a-SiO₂ (4.1 OH/nm²), reaction C4H11O2Si* + H* → C4H10 + H2O2Si* at a full inhibitor layer of butyltrihydroxysilane (bound by Si(nBu)(OH)3 + H* → SiC4H11O2* + H2O; 2.8 per nm²), cell footprint 1.45 nm²
functional: ωB97M-V//r2SCAN+rVV10
remark: r2SCAN+rVV10 missed its lab check on layers' densities and losses; a higher saddle may lie on the way; one patch of a glass that a learned potential made; the slab has a lower form
activation barrier: 2.64 eV